First-principles data

PBE predicts that TiSiC2 (P3m1) has a hole mass (harmonic mean over directions) of 0.334 m_e. r2SCAN+rVV10 predicts that an atomically thin sheet of BiSbSeTe2 (R3m) (layer count 1) has a hole mass (harmonic mean over directions) of 0.533 m_e. PBE+U gives Cu2In2STeSe2 (C2) (remark: doubtful: the gap is so narrow that the bands may be inverted) a hole mass (harmonic mean over directions) of 0.116 m_e. revPBE predicts that YGaAl2O6 (R3) has a hole mass (harmonic mean over directions) of 2.161 m_e. PBEsol+D3(BJ) predicts that LiCuCl2 (P3m1) (remark: doubtful) has a hole mass (harmonic mean over directions) of 1.554 m_e. PBE+D3(BJ) gives Hf2ZrS6 (R-3) a hole mass (harmonic mean over directions) of 0.651 m_e. PBE predicts that kieserite-type ZnH2SeO5 (remark: doubtful) has a hole mass (harmonic mean over directions) of 2.783 m_e. PBEsol predicts that NaLi3C2O6 (C2/m) (remark: doubtful) has a hole mass (harmonic mean over directions) of 3.740 m_e. PBE gives Mg2SnSiN4 (I-4) a hole mass (harmonic mean over directions) of 1.091 m_e, a shear modulus (Hill average) of 77.57 GPa, a Young's modulus (Hill average) of 197.3 GPa, an elastic constant C11 of 218.5 GPa and an elastic constant C12 of 95.89 GPa. PBE gives Al3GaB2P6 (Pm) a hole mass (harmonic mean over directions) of 0.307 m_e and an energy of mixing from Ga2BP3 and Al2BP3 in the Pm structure of 3.967 meV/atom. PBEsol predicts that InGa2Al2P5 (Imm2) has a hole mass (harmonic mean over directions) of 0.281 m_e, a shear modulus (Hill average) of 44.80 GPa, a Young's modulus (Hill average) of 113.6 GPa, a Poisson's ratio (Hill average) of 0.268 and a Vickers hardness (empirical estimate) of 6.764 GPa. rev-vdW-DF2 gives an atomically thin sheet of InGa3Se4 (Cm) (thickness of 2 layers) a hole mass (harmonic mean over directions) of 2.056 m_e. optB88-vdW gives SrZnOS (Cmcm) a hole mass (harmonic mean over directions) of 0.616 m_e. r²SCAN gives Cs2Cd2I5Br (I4/mmm) (remark: doubtful: the gap is so narrow that the bands may be inverted) a hole mass (harmonic mean over directions) of 0.616 m_e. LDA predicts that Sb2Se2S (Pnma) has a hole mass (harmonic mean over directions) of 0.459 m_e. PBE gives Ca6As3BrCl2 (P31m) (remark: doubtful) a hole mass (harmonic mean over directions) of 1.031 m_e.